Calculated properties

1. reactant complex of the gas-phase abstraction Cu(iPr-amd) + OH → Cu(CH3CH(CH3)NC(CH2)NCH(CH3)CH3) + H2O, doublet; iPr-amd: N,N'-diisopropylacetamidinate: r²SCAN-D4//ωB97X-D3(BJ) (remark: not checked against measurements) enthalpy at 298 K relative to the separated reactants -324.8 kJ/mol
2. the reactant complex of the gas-phase ligand exchange InCl3 + Al(C2H5)3 → In(C2H5)Cl2 + Al(C2H5)2Cl, singlet: ωB97M-V//ωB97X-D3(BJ) (remark: not checked against measurements) enthalpy at 298 K relative to the separated reactants -58.8 kJ/mol
3. the product complex of the gas-phase silylation ZrF4 + Si2H6 → Zr(SiH3)F3 + SiH3F, singlet: ωB97M-V//ωB97X-D3(BJ) (remark: not checked against measurements) enthalpy at 298 K relative to the separated reactants 57.0 kJ/mol
4. product complex of the gas-phase protolysis ScCp3 + HI → ScCp2I + CpH, singlet: PBE0-D3(BJ)//ωB97X-D3(BJ) (remark: not checked against measurements) enthalpy at 298 K relative to the separated reactants -140.5 kJ/mol
5. the reactant complex of the gas-phase ligand exchange AlF3 + Al(CH3)3 → Al(CH3)F2 + Al(CH3)2F, singlet: PW6B95-D3(BJ)//ωB97X-D3(BJ) (remark: not checked against measurements) enthalpy at 298 K relative to the separated reactants -67.5 kJ/mol
6. InCl₃···SiH₃ pre-reaction complex for gas-phase abstraction leading to InCl₂ + SiH₃Cl, doublet: r²SCAN-D4//ωB97X-D3(BJ) (remark: not checked against measurements) enthalpy at 298 K relative to the separated reactants -52.2 kJ/mol
7. the product complex of the gas-phase ligand exchange AlF3 + Zn(C2H5)2 → Al(C2H5)F2 + Zn(C2H5)F, singlet: PW6B95-D3(BJ)//ωB97X-D3(BJ) (remark: not checked against measurements) enthalpy at 298 K relative to the separated reactants -133.8 kJ/mol
8. pre-reaction complex of the gas-phase ligand exchange CuCl + SiH(CH₃)₃ → CuH + SiCl(CH₃)₃, singlet: PBE0-D3(BJ)//ωB97X-D3(BJ) (remark: not checked against measurements) enthalpy at 298 K relative to the separated reactants -120.6 kJ/mol
9. reactant complex of the gas-phase reaction Zr(N(CH3)2)4 + Si(NH2)4 → Zr(NHSi(NH2)3)(N(CH3)2)3 + HN(CH3)2, singlet; second reactant: a molecular model of an amino group; surface modeled: silicon nitride: PBE0-D3(BJ)//ωB97X-D3(BJ) (remark: not checked against measurements) enthalpy at 298 K relative to the separated reactants -64.1 kJ/mol
10. reactant complex of the gas-phase reaction Mo(MeCp)(CO)(NO) + Si(OH)(NH2)3 → MoH(OSi(NH2)3)(MeCp)(CO)(NO), singlet; second reactant: a molecular model of a silanol on nitride; surface modeled: silicon nitride: ωB97M-V//ωB97X-D3(BJ) (remark: not checked against measurements) enthalpy at 298 K relative to the separated reactants -162.3 kJ/mol
11. reactant complex of the gas-phase abstraction Ir(acac)(cod) + OH → Ir(cyclo[CH2CH2CHCHCH2CHCHCH])(acac) + H2O, doublet; acac: acetylacetonate, cod: 1,5-cyclooctadiene: PW6B95-D3(BJ)//ωB97X-D3(BJ) (remark: not checked against measurements) enthalpy at 298 K relative to the separated reactants -133.5 kJ/mol
12. the product complex of the gas-phase ligand exchange RhCl(CO)2 + Si2H6 → RhH(CO)2 + SiH3SiH2Cl, singlet: PW6B95-D3(BJ)//ωB97X-D3(BJ) (remark: not checked against measurements) enthalpy at 298 K relative to the separated reactants -142.1 kJ/mol
13. product-side complex on the gas-phase ligand-exchange pathway from Ir(CH₂CHCH₂)(CO)₃ + Si₂H₆ to IrH(CO)₃ + CH₂CHCH₂SiH₂SiH₃, singlet: PW6B95-D3(BJ)//ωB97X-D3(BJ) (remark: not checked against measurements) enthalpy at 298 K relative to the separated reactants -63.3 kJ/mol
14. product complex of the gas-phase protolysis RhCp(CO)2 + HI → RhI(CO)2 + CpH, singlet: PW6B95-D3(BJ)//ωB97X-D3(BJ) (remark: not checked against measurements) enthalpy at 298 K relative to the separated reactants -42.8 kJ/mol
15. reactant complex in the gas-phase reaction of MoOF₄ with HOSiH₂OSiH₂OH to give Mo(OSiH₂OSiH₂OH)(OH)F₄, singlet; path: proton relay through the neighboring OH; second reactant: a molecular model of a pair of neighbouring silanols; surface modeled: silica: r²SCAN-D4//ωB97X-D3(BJ) (remark: not checked against measurements) enthalpy at 298 K relative to the separated reactants -75.7 kJ/mol
16. pre-reaction complex of the gas-phase ligand exchange NbBr₅ + AlCl₃ → NbBr₄Cl + AlBrCl₂, singlet: ωB97M-V//ωB97X-D3(BJ) (remark: not checked against measurements) enthalpy at 298 K relative to the separated reactants -58.6 kJ/mol
17. reactant complex of the gas-phase oxidative addition Ir(acac)(CO) + SiH2Cl2 → Ir(SiH2Cl)(acac)Cl(CO), singlet; acac: acetylacetonate: PBE0-D3(BJ)//ωB97X-D3(BJ) (remark: not checked against measurements) enthalpy at 298 K relative to the separated reactants -107.5 kJ/mol
18. an intermediate of the gas-phase ligand exchange TiCpCl3 + AlH3 → TiHCpCl2 + AlH2Cl, singlet, with both the old and the new bonds: PW6B95-D3(BJ)//ωB97X-D3(BJ) (remark: not checked against measurements) enthalpy at 298 K relative to the separated reactants -98.4 kJ/mol
19. gas-phase ligand-exchange intermediate (reactants Al(CH₃)₂Cl + Al(C₂H₅)₃, products Al(C₂H₅)(CH₃)Cl + Al(C₂H₅)₂(CH₃)), singlet, with both the old and the new bonds: PW6B95-D3(BJ)//ωB97X-D3(BJ) (remark: not checked against measurements) enthalpy at 298 K relative to the separated reactants -96.5 kJ/mol
20. the reactant complex of the gas-phase oxidative addition Rh(CH2CHCH2)(CO) + HI → RhH(CH2CHCH2)I(CO), singlet: ωB97M-V//ωB97X-D3(BJ) (remark: not checked against measurements) enthalpy at 298 K relative to the separated reactants -81.4 kJ/mol
21. reactant complex of the gas-phase abstraction Ni(dmap)2 + OH → Ni(CH3N(CH3)CH2CH(CH2)O)(dmap) + H2O, doublet; dmap: 1-dimethylamino-2-propoxide: PW6B95-D3(BJ)//ωB97X-D3(BJ) (remark: not checked against measurements) enthalpy at 298 K relative to the separated reactants -140.2 kJ/mol
22. the product complex of the gas-phase reaction HCl + Si(OCH3)(OSiH3)3 → CH3OH + SiCl(OSiH3)3, singlet; second reactant: a molecular model of a methoxy group; surface modeled: silica: PBE0-D3(BJ)//ωB97X-D3(BJ) (remark: not checked against measurements) enthalpy at 298 K relative to the separated reactants -11.5 kJ/mol
23. product-side complex on the gas-phase ligand-exchange pathway from Al(CH₃)₂Cl + SiCl₄ to Al(CH₃)Cl₂ + SiCl₃CH₃, singlet: r²SCAN-D4//ωB97X-D3(BJ) (remark: not checked against measurements) enthalpy at 298 K relative to the separated reactants -124.2 kJ/mol
24. pre-reaction complex of the gas-phase ligand exchange PtF₆ + BH₃ → PtHF₅ + BH₂F, triplet: ωB97M-V//ωB97X-D3(BJ) (remark: not checked against measurements; strong spin-orbit coupling is left out) enthalpy at 298 K relative to the separated reactants -236.3 kJ/mol
25. an intermediate of the gas-phase silylation IrCl3 + SiH4 → Ir(SiH3)Cl2 + HCl, triplet, whose only reacting bonds are the old Ir-Cl and the new Ir-Si: PBE0-D3(BJ)//ωB97X-D3(BJ) (remark: not checked against measurements; strong spin-orbit coupling is left out) enthalpy at 298 K relative to the separated reactants -106.8 kJ/mol
26. reactant complex of the gas-phase oxidative addition Mo(CH2CHCH2)Cp(CO) + CH3CH2I → Mo(CH2CHCH2)(C2H5)CpI(CO), singlet: r²SCAN-D4//ωB97X-D3(BJ) (remark: not checked against measurements) enthalpy at 298 K relative to the separated reactants -98.1 kJ/mol
27. the reactant complex of the gas-phase reaction Si(CH3)3(N(CH3)2) + Si(O)(OSiH3)2 → Si(CH3)3(OSi(OSiH3)2(N(CH3)2)), singlet; second reactant: a molecular model of a silanone, which is an Si=O; surface modeled: silica: r²SCAN-D4//ωB97X-D3(BJ) (remark: not checked against measurements) enthalpy at 298 K relative to the separated reactants -173.9 kJ/mol
28. gas-phase ligand-exchange intermediate (reactants MoOF₄ + AlH₃, products MoH(O)F₃ + AlH₂F), singlet, with both the old and the new bonds: ωB97M-V//ωB97X-D3(BJ) (ωB97X-V for some structures) (remark: not checked against measurements) enthalpy at 298 K relative to the separated reactants -133.5 kJ/mol
29. product complex of the gas-phase abstraction Ni(tmeda)Cl2 + SiH3 → Ni(tmeda)Cl + SiH3Cl, doublet; tmeda: tetramethylethylenediamine: PW6B95-D3(BJ)//ωB97X-D3(BJ) (ωB97X-V for some structures) (remark: not checked against measurements) enthalpy at 298 K relative to the separated reactants -159.3 kJ/mol
30. reactant complex of the gas-phase abstraction Ru(EtCp)(dmpd) + H → Ru(cyclo[C(CHCH3)CHCHCHCH])(dmpd) + H2, doublet; dmpd: 2,4-dimethylpentadienyl: PW6B95-D3(BJ)//ωB97X-D3(BJ) (remark: not checked against measurements) enthalpy at 298 K relative to the separated reactants -1.2 kJ/mol
31. reactant complex of the gas-phase protolysis Ir(EtCp)(chd) + HCl → Ir(chd)Cl + EtCpH, singlet; EtCpH: 1-ethylcyclopentadiene, chd: 1,3-cyclohexadiene: PW6B95-D3(BJ)//ωB97X-D3(BJ) (remark: not checked against measurements) enthalpy at 298 K relative to the separated reactants -25.1 kJ/mol
32. product-side complex on the gas-phase ligand-exchange pathway from MoO₂I₂ + Si₂H₆ to MoH(O)₂I + SiH₃SiH₂I, singlet: PW6B95-D3(BJ)//ωB97X-D3(BJ) (remark: not checked against measurements) enthalpy at 298 K relative to the separated reactants 38.6 kJ/mol